Simulation summary

We ran PBEsol on r2SCAN+rVV10 geometries on the 180° domain wall on (11-20) in wurtzite Al0.750Y0.250N (the armchair inversion boundary, one random arrangement of 240 sites) (remark: not checked against measurements; the path didn't fully converge) and found that its mean DW migration barrier, planar wall, per step is 164 mJ/m².
We ran r2SCAN+rVV10 on rescaled rev-vdW-DF2 geometries on diffusion of subsurface C toward the Pd(111) surface (carbon at 1.7 atoms per nm², moving from its lowest energy minimum at depths of 2.15 to 4.3 Å to its lowest at depths up to 2.15 Å) and found that its ZPE-uncorrected overall barrier is 1.47 eV.
We ran r2SCAN ΔSCF on r2SCAN+rVV10 geometries on a surface Al atom (bonded to 3 N, and to Cl of the adsorbate; 1.7 Å below the adsorbate-free surface's top heavy atom) beside reacted AlMe2Cl (split into C2H6Al (on Al and F) and Cl (on Al)) on (0001) surface of AlN with three fluorine atoms for every four outermost aluminum atoms (adsorption density 1.00 nm⁻²) (remark: its lab check passed, but had no case like this; the slab has an unscreened polarization field; other products may be lower) and found that its relaxation contribution to the Al 2p3/2 chemical shift with respect to the substrate peak is 0.14 eV.
We ran r2SCAN with semicore states on a Zn atom (bonded to 4 O at 1.96 to 2.06 Å) in amorphous indium-zinc oxide (1:1 In:Zn) (defect-free quenched configuration #4) (remark: such values missed their lab check; a learned potential made the glass) and found that its ⁶⁷Zn C_Q is 37.2 MHz.
We ran rev-vdW-DF2 on the reaction 2 MoO2Cl2(g) + SiH(CH3)3(g) → Mo(s) + MoOCl2(g) + SiCl2(g) + 3 CO(g) + 5 H2(g) (remark: this method missed its lab check, putting depositions too far uphill) and found that its electronic contribution to the reaction energy is 9.46 eV, its reaction free energy ΔG(T = 200 °C, p_i = 1 bar for each gas) is 3.91 eV, its reaction free energy ΔG(T = 300 °C, p_i = 1 bar for each gas) is 2.97 eV and its reaction free energy ΔG(T = 400 °C, p_i = 1 bar for each gas) is 2.02 eV.
We ran B2GP-PLYP-D3(BJ)//ωB97X-D3(BJ) on the gas-phase dissociative electron attachment e⁻ + InMe(OiPr) → InMe + OiPr⁻ (remark: not checked against measurements) and found that its thermodynamic energy threshold E_thr at 0 K is 0.18 eV.
When the (Sb(Ge) + V(Ge)) complex in α-germanium (N↑ − N↓ equivalent to 1 μB at q = 0 and 2 μB at q = -1) is calculated with HISS (remark: the spin is unsure), the mass-weighted lattice relaxation ΔQ between the 0 and -1 charge states is 4.41 amu^½ Å and the largest shift in atomic position between the relaxed 0 and -1 charge states is 0.23 Å.
We ran r2SCAN+rVV10 with HSE06 band edges on Ta(B) in h-boron nitride and found that its ZPL energy for hole capture by the 0 charge state is 3.07 eV, its relaxation energy E_rel (hole capture, initial charge 0) is 0.55 eV, its mean energy of the phonons coupled to hole capture by a centre of charge 0 is 108 meV, its HR factor S, lower limit (h⁺ capture, charge state 0) is 5.1, its crossing-point barrier for nonradiative multiphonon hole capture by the center in charge state 0 is 2.92 eV and its photoluminescence linewidth at 300 K for recombination of a valence-band hole with the defect in charge state 0 is 0.58 eV.
We ran r2SCAN on r2SCAN+rVV10 geometries on a surface Si atom (bonded to 3 N, and to Cl of the adsorbate; 0.2 Å below the adsorbate-free surface's top heavy atom) beside reacted HCl (split into Cl (on Si) and H (on N)) on bare (0001) face of beta-Si3N4 (adsorption density 0.67 nm⁻²) (remark: the surface is metastable, as it has a lower form; other products may be lower) and found that its ground-state Bader charge of Si is 3.04 e and its Bader charge on Si in the core-hole state, including the charge of the hole is 2.87 e.
We ran transition-state theory on optB88-vdW//r2SCAN+rVV10 (no better than guessing on published processes) on the initial uptake of (ethylcyclopentadienyl)(pyrrolyl)ruthenium after the inhibitor bis(dimethylamino)dimethylsilane (100 Pa; a layer with a one-molecule gap in each cell wherever it stays, which leaves SiOCH with none) on adsorbate-free Ru(0001) against model SiOCH (methylated a-SiO2, 2.8 Si-bound CH3 and 1.4 OH per square nanometre) (precursor gas at 10 Pa) (remark: r2SCAN+rVV10 missed its lab check on sticking probabilities; first steps on ideal surfaces, not a film's selectivity; one patch of a glass that a learned potential made; the slab may have a lower form; this approach missed its lab check on selectivity; uptake on Ru(0001) is rough) and found that its log10 of the relative uptake rate on Ru(0001) versus SiOCH at 150 °C is 10.0 and its log10 of the relative uptake rate on Ru(0001) versus SiOCH at 350 °C is 3.5.
When Fe(i) in beta-carborundum (neutral defect with 2 unpaired electrons) is calculated with PBEsol (partly with r2SCAN force constants) + T-matrix (remark: not checked against measurements; leaves out scattering by the defect's spin or reorientation; from a small supercell, whose images affect the defect strongly; the force constants are rough), the phonon-scattering resonance frequency f_res is 5.3 THz.
We ran CCSD(T)//ωB97X-D3(BJ) on the electron-induced dipolar dissociation of gaseous WF3Cl3 into Cl⁻ and WF3Cl2⁺ (remark: not checked against measurements; some of this molecule's thresholds have a large triples correction) and found that its thermodynamic energy threshold E_thr at 0 K is 7.85 eV.